* TiNbCo5Al in P4/mmm: GAM density of states within about 0.4 eV of the Fermi level 0.630 states/eV per atom, spin polarisation near the Fermi level -40.05 %, largest spin moment on one atom 1.005 μB
* Ta2Nb4As3P3 in P1: r²SCAN density of states within about 0.4 eV of the Fermi level 0.211 states/eV per atom
* diplatinum silicide in I4/mmm, Sb substitutional on Pt (Sb_Pt), 25% Sb: OFR2 density of states within about 0.4 eV of the Fermi level 0.411 states/eV per atom
* ordered ScSe0.25S0.75 in Pm-3m: PBEsol density of states within about 0.4 eV of the Fermi level 0.556 states/eV per atom
* NiRh5S8 in I-4m2: HSE06 density of states within about 0.4 eV of the Fermi level 0.404 states/eV per atom
* AlIrMgRh in F-43m, neutral antisite Al on the Ir sublattice (Al_Ir), 32-atom cell: r²SCAN density of states within about 0.4 eV of the Fermi level 0.213 states/eV per atom
* AgBiSn in F-43m: WC density of states within about 0.4 eV of the Fermi level 0.398 states/eV per atom
* LaCrOSe2 in C2/m: MS-PBEl density of states within about 0.4 eV of the Fermi level 0.061 states/eV per atom, spin polarisation near the Fermi level 66.19 %, largest spin moment on one atom 2.993 μB
* NiB in Cmcm, Ga substituting for Ni, 1 in 12: PBEsol density of states within about 0.4 eV of the Fermi level 0.385 states/eV per atom
* UFe8Al4 in C2/m, neutral Fe vacancy (site 1 of 2), 26-atom cell: LDA (remark: doubtful) density of states within about 0.4 eV of the Fermi level 1.264 states/eV per atom, spin polarisation near the Fermi level -19.52 %, net spin moment of the cell 16.14 μB, largest spin moment on one atom 1.550 μB
* La5OSi3 in Fmmm: HSE06 density of states within about 0.4 eV of the Fermi level 0.632 states/eV per atom
* PtNi3Si4 in P21/m, Sn substituting for Si (next to 6 Ni and 2 Si), 1 in 16: PBEsol density of states within about 0.4 eV of the Fermi level 0.291 states/eV per atom
* Hf2IrTa in P4/mmm, neutral antisite Ta on the Ir sublattice (Ta_Ir), 32-atom cell: rev-vdW-DF2 density of states within about 0.4 eV of the Fermi level 0.919 states/eV per atom
* RuYZn2 in I4/mmm, Hg substitutional on Zn (Hg_Zn), 1 in 16: HSE06 density of states within about 0.4 eV of the Fermi level 0.271 states/eV per atom
* NiPS in Pca21: HSE12s density of states within about 0.4 eV of the Fermi level 0.462 states/eV per atom
* Ir6MnTi5 in Immm: PBEsol density of states within about 0.4 eV of the Fermi level 0.602 states/eV per atom, spin polarisation near the Fermi level -5.66 %, largest spin moment on one atom 2.103 μB
* B2CoLaRu in I-4m2, neutral La vacancy (V_La), 25-atom cell: rSCAN density of states within about 0.4 eV of the Fermi level 0.474 states/eV per atom
* Pd3NiSe6 in R3: r²SCAN density of states within about 0.4 eV of the Fermi level 0.513 states/eV per atom
* Co8Ni3Rh5 in P3m1, Pt substitutional on Co (Pt_Co) (site 1 of 8), 4.17% Pt: PBEsol density of states within about 0.4 eV of the Fermi level 1.187 states/eV per atom, spin polarisation near the Fermi level -27.60 %, net spin moment of the cell 49.84 μB, largest spin moment on one atom 1.849 μB
* RuSi2V5 in P-4m2, neutral Ru vacancy (Vac_Ru), 32-atom cell: v2-sregTM density of states within about 0.4 eV of the Fermi level 0.767 states/eV per atom
* V2CrGaO6 in R3, neutral V-on-Cr antisite, 40-atom cell: PBEsol (remark: doubtful: the moment doesn't fit the electron count, so bands are partly filled on this k-mesh) density of states within about 0.4 eV of the Fermi level 0.532 states/eV per atom, spin polarisation near the Fermi level 67.41 %, net spin moment of the cell 3.198 μB, largest spin moment on one atom 2.146 μB
* Al2CaPtZn in I4mm, neutral Pt vacancy (V_Pt), 25-atom cell: HSE06 density of states within about 0.4 eV of the Fermi level 0.404 states/eV per atom
* Al2AuCa in Cmcm, Zn substitutional on Al (Zn_Al), 1 in 16: HSE06 density of states within about 0.4 eV of the Fermi level 0.285 states/eV per atom
* Au5GaSn4 in P1, In substituting for Sn (site 2 of 4), 1 in 12: HSE06 density of states within about 0.4 eV of the Fermi level 0.336 states/eV per atom
* CoRhW2 in I4/mmm, Cu substitutional on Co (Cu_Co), 1 in 8: HSE06 density of states within about 0.4 eV of the Fermi level 0.384 states/eV per atom
* HfS3SeTa in Pm: r2SCAN+rVV10 density of states within about 0.4 eV of the Fermi level 0.357 states/eV per atom
* Ge8MoNb2Ta in Pm, Ga substitutional on Ge (Ga_Ge) (site 1 of 8), 1 in 16: LDA density of states within about 0.4 eV of the Fermi level 0.537 states/eV per atom
* AgAuPt3 in Cm: r²SCAN density of states within about 0.4 eV of the Fermi level 0.820 states/eV per atom
* Y6GaBi2 in P31m, La substituting for Y (11-fold site), 1 in 18: HSE06 density of states within about 0.4 eV of the Fermi level 0.938 states/eV per atom
* BiInSn in P3m1, neutral Sn vacancy (V_Sn), 27-atom cell: OFR2 density of states within about 0.4 eV of the Fermi level 0.531 states/eV per atom
* BaCo2Si2 in I4/mmm, Ga substitutional on Si (Ga_Si), 1 in 10: PBEsol density of states within about 0.4 eV of the Fermi level 0.466 states/eV per atom
* BaGaIrO6 in P312, neutral H at an interstitial site (H_i), 27-atom cell: HSE06 density of states within about 0.4 eV of the Fermi level 0.194 states/eV per atom